| Crystal | Space group | Method | Result |
|---|---|---|---|
| Rb₃TlW₂S₈ | P3̄m1 | r2SCAN+rVV10 shifted to the HSE06 gap | RI at 589 nm (polarization ⊥ c) 2.69; refractive index along the c axis at 589 nm 2.59 |
| TbOAt | P4/nmm | r2SCAN+rVV10 shifted to the HSE06 gap | RI at 589 nm (polarization ⊥ c) 2.41; refractive index along the c axis at 589 nm 2.24 |
| C₇H₁₀FN₃O₃S | P1̄ | r2SCAN+rVV10 shifted to the HSE06 gap | refractive index n at 29° from [010] (λ = 589 nm) 1.58; n at 589 nm along the indicatrix axis 38° from the crystallographic c axis 1.74; refractive index at 589 nm in a direction 8° from the a axis 1.79 |
| SrB₂Se₄ | R3̄ | r2SCAN+rVV10 shifted to the HSE06 gap | RI at 589 nm (polarization ⊥ c) 2.60; refractive index along the c axis at 589 nm 2.05 |
| C5H4CdN2O5 | P21/c | r2SCAN+rVV10 shifted to the HSE06 gap | refractive index at 589 nm in a direction 9° from the a axis 1.60; refractive index at 589 nm for light polarized along b 1.91; refractive index (589 nm, nearly ⊥ ab plane) 2.03 |
| LuYO₃ | Pnma | r2SCAN shifted to the HSE06 gap | index of refraction along a at a wavelength of 589 nm 2.02; refractive index at 589 nm for light polarized along b 1.97; refractive index along the c axis at 589 nm 2.02 |
| LaCuZnP₂ | P3m1 | r2SCAN shifted to the HSE06 gap | RI at 589 nm (polarization ⊥ c) 4.31; refractive index along the c axis at 589 nm 3.92 |
| SrGeO3 | P-1 | r2SCAN shifted to the HSE06 gap | index of refraction along a at a wavelength of 589 nm 1.73; refractive index for 589 nm light polarised perpendicular to (010) 1.73; refractive index along the c axis at 589 nm 1.74 |
| KNaSeO₄ | I4̄ | r2SCAN shifted to the HSE06 gap | RI at 589 nm (polarization ⊥ c) 1.49; refractive index along the c axis at 589 nm 1.48 |
| LaSb₃O₉ | Cmcm | r2SCAN shifted to the HSE06 gap | index of refraction along a at a wavelength of 589 nm 1.90; refractive index at 589 nm for light polarized along b 1.96; refractive index along the c axis at 589 nm 1.98 |
| K₂CdPdO₄ | P2/m | r2SCAN shifted to the HSE06 gap | n at 589 nm along the indicatrix axis 30° from the crystallographic c axis 2.16; refractive index at 589 nm in a direction 12° from the a axis 2.51; refractive index at 589 nm for light polarized along b 2.58 |
| ZnGeSe₂ | R3m | r2SCAN+rVV10 shifted to the HSE06 gap | RI at 589 nm (polarization ⊥ c) 3.62; refractive index along the c axis at 589 nm 3.68 |
| YAl₆Si₁₈O₂N₃₀ | P1 | r2SCAN shifted to the HSE06 gap | refractive index along the c axis at 589 nm 0.97; refractive index n at 8° from [010] (λ = 589 nm) 1.95; index of refraction at 589 nm approximately perpendicular to the bc-plane 2.01 |
| Na₂TbAcSe₄ | P2/m | r2SCAN+rVV10 shifted to the HSE06 gap | refractive index at 589 nm normal to the bc plane 2.38; refractive index at 589 nm for light polarized along b 2.52; refractive index along the c axis at 589 nm 2.53 |
| C₃H₁₀NO₃P | P2₁ | r2SCAN+rVV10 shifted to the HSE06 gap | refractive index at 589 nm for light polarized along b 1.57; n at 589 nm along the indicatrix axis 29° from the crystallographic c axis 1.57; refractive index at 589 nm in a direction 44° from the a axis 1.60 |
| K2Cu2PaSe4 | C2/m | r2SCAN+rVV10 shifted to the HSE06 gap | refractive index (589 nm, nearly ⊥ ab plane) 2.43; refractive index at 589 nm for light polarized along b 2.67; refractive index at 589 nm in a direction 3° from the a axis 2.74 |
| SbAsTe₃ | C2/m | r2SCAN+rVV10 shifted to the HSE06 gap | refractive index at 589 nm for light polarized along b 4.42; n at 589 nm along the indicatrix axis 5° from the crystallographic c axis 5.54; index of refraction at 589 nm approximately perpendicular to the bc-plane 6.08 |
| Na₃TlY₂O₆ | C2/m | r2SCAN shifted to the HSE06 gap | refractive index along c* at a wavelength of 589 nm 1.91; index of refraction along a at a wavelength of 589 nm 2.04; refractive index at 589 nm for light polarized along b 2.04 |
| Cd₃ZnCl₈ | R3̄m | r2SCAN+rVV10 shifted to the HSE06 gap | RI at 589 nm (polarization ⊥ c) 1.90; refractive index along the c axis at 589 nm 1.85 |
| YAlIrO₆ | P3̄1c | r2SCAN shifted to the HSE06 gap | RI at 589 nm (polarization ⊥ c) 3.40; refractive index along the c axis at 589 nm 2.95 |
| KBeCrS3 | Cmcm | r2SCAN shifted to the HSE06 gap | index of refraction along a at a wavelength of 589 nm 2.72; refractive index at 589 nm for light polarized along b 2.35; refractive index along the c axis at 589 nm 2.85 |
| BaZn(SeO₄)₂ | R3̄ | r2SCAN shifted to the HSE06 gap | RI at 589 nm (polarization ⊥ c) 1.83; refractive index along the c axis at 589 nm 1.77 |
| Ru₃Al₂Si₃ | P1̄ | r2SCAN shifted to the HSE06 gap | refractive index n at 21° from [010] (λ = 589 nm) 4.27; refractive index (589 nm, nearly ⊥ ab plane) 4.73; refractive index at 589 nm in a direction 32° from the a axis 5.11 |
| C₁₃H₁₀CrO₅S | P1̄ | r2SCAN+rVV10 shifted to the HSE06 gap | n at 589 nm along the indicatrix axis 53° from the crystallographic c axis 1.87; refractive index n at 38° from [010] (λ = 589 nm) 2.03; refractive index at 589 nm in a direction 37° from the a axis 2.24 |
| Cr₃TeI₆Br | P3m1 | r2SCAN+U+rVV10 shifted to the HSE06 gap | RI at 589 nm (polarization ⊥ c) 3.23; refractive index along the c axis at 589 nm 3.37 |
| LaUO₂(CN₂) | Cm | r2SCAN shifted to the HSE06 gap | refractive index at 589 nm for light polarized along b 1.34; refractive index at 589 nm in a direction 15° from the a axis 1.49; n at 589 nm along the indicatrix axis 17° from the crystallographic c axis 2.84 |
| Rb2Pt(SeO3)2 | C2/m | r2SCAN+rVV10 shifted to the HSE06 gap | n at 589 nm along the indicatrix axis 47° from the crystallographic c axis 1.82; refractive index at 589 nm in a direction 11° from the a axis 1.87; refractive index at 589 nm for light polarized along b 2.03 |
| Na₃PuS₄ | P2/c | r2SCAN shifted to the HSE06 gap | n at 589 nm along the indicatrix axis 39° from the crystallographic c axis 2.47; refractive index n at 40° from [010] (λ = 589 nm) 2.62; n at 589 nm along the indicatrix axis 52° from the crystallographic c axis 2.88 |
| KCaBeF₅ | C2/c | r2SCAN shifted to the HSE06 gap | refractive index at 589 nm in a direction 11° from the a axis 1.36; refractive index at 589 nm for light polarized along b 1.38; n at 589 nm along the indicatrix axis 12° from the crystallographic c axis 1.38 |
| NbMn₂P₁₂ | C2/c | r2SCAN shifted to the HSE06 gap | n at 589 nm along the indicatrix axis 8° from the crystallographic c axis 4.22; refractive index at 589 nm for light polarized along b 4.29; index of refraction at 589 nm approximately perpendicular to the bc-plane 4.34 |
| ZrSe2Cl12 | Fdd2 | r2SCAN+rVV10 shifted to the HSE06 gap | index of refraction along a at a wavelength of 589 nm 2.17; refractive index at 589 nm for light polarized along b 2.17; refractive index along the c axis at 589 nm 2.21 |
| KMgAsSe3 | P21/m | r2SCAN+rVV10 shifted to the HSE06 gap | n at 589 nm along the indicatrix axis 4° from the crystallographic c axis 2.67; index of refraction at 589 nm approximately perpendicular to the bc-plane 3.55; refractive index at 589 nm for light polarized along b 4.15 |